Mo3ZrSe3Te5 (Pm) (biaxially strained by +0.75% in the (001) plane) was studied in PBE+D3(BJ), where its first-shell Mo bond distance (max.) equals 2.975 Å and its strain component in the direction normal to (001) equals -0.964 %.
CrMo5N6 (C2/m) (biaxially strained by -1% in the (001) plane) was studied in PBEsol, where its first-shell Mo bond distance (max.) equals 2.179 Å and its strain component in the direction normal to (001) equals 0.562 %.
ReMo3S8 (Imm2) (biaxially strained by -1% in the (010) plane) was studied in r²SCAN+D3(BJ), where its first-shell Mo bond distance (max.) equals 2.436 Å and its strain component in the direction normal to (010) equals 0.555 %.